{"compound": "In2VBr4", "space_group": "#55", "method": "r2SCAN+U+rVV10 shifted to the HSE06 gap", "refractive index n_a at 589 nm": 2.50, "n_b(589 nm)": 2.47, "refractive index along the c axis at 589 nm": 2.48}
{"compound": "La2Pd15Au2", "space_group": "#166", "method": "DFT (r2SCAN)", "Fermi-level density of states g(E_F) in the presence of SOC [per eV per atom]": 1.04}
{"compound": "YCrGe3", "space_group": "P63/mmc", "method": "DFT (r2SCAN)", "E_f [eV per atom]": -0.38}
{"compound": "As2S5", "space_group": "#43", "method": "r2SCAN+rVV10", "elastic tensor component C44 [GPa]": 2.3, "elastic tensor component C55 [GPa]": 3.5, "elastic tensor component C66 [GPa]": 16.6}